Computed values

GGA-PBE predicts that In2Li3 [No. 166] has a resistivity times mean free path, ρλ (along c) of 22.61 10⁻¹⁶ Ω m².
GGA-PBEsol gives anti-CdI2-type ditantalum carbide (3 GPa) a resistivity times mean free path, ρλ (along c) of 19.84 10⁻¹⁶ Ω m².
GGA-PBEsol gives rutile iridium(IV) oxide a resistivity times mean free path, ρλ (along c) of 15.46 10⁻¹⁶ Ω m².
GGA-PBEsol predicts that Ga3Pt2 [No. 164] ((0001)-plane biaxial strain: -0.75%) has a resistivity times mean free path, ρλ (along c) of 27.73 10⁻¹⁶ Ω m², an energy relative to the unstrained cell of 0.891 meV/atom and a mean in-plane stress, positive in tension of -1.155 GPa.
GGA-PBE gives NbTiC2 [No. 123] (superlattice, 1/1 stacking) a resistivity times mean free path, ρλ (along c) of 9.653 10⁻¹⁶ Ω m².
r²SCAN predicts that hcp elemental magnesium [No. 194] has a resistivity times mean free path, ρλ (along c) of 9.890 10⁻¹⁶ Ω m².
GGA-PBEsol predicts that AlB2-type zirconium boride has a resistivity times mean free path, ρλ (along c) of 24.88 10⁻¹⁶ Ω m².
GGA-PBEsol predicts that hcp zinc metal has a resistivity times mean free path, ρλ (along c) of 7.546 10⁻¹⁶ Ω m².
r²SCAN gives rock-salt scandium monoarsenide ((001)-plane biaxial strain: +1%) a resistivity times mean free path, ρλ (along c) of 54.25 10⁻¹⁶ Ω m², an energy relative to the unstrained cell of 2.830 meV/atom and a mean in-plane stress, positive in tension of 2.141 GPa.
GGA-PBEsol predicts that Ti2TaC3 [No. 164] has a resistivity times mean free path, ρλ (along c) of 10.79 10⁻¹⁶ Ω m².
GGA-PBEsol predicts that L1₁-ordered CuPt has a resistivity times mean free path, ρλ (along c) of 14.71 10⁻¹⁶ Ω m².
r²SCAN predicts that ordered W0.6Mo0.4 [No. 166] has a resistivity times mean free path, ρλ (along c) of 7.774 10⁻¹⁶ Ω m².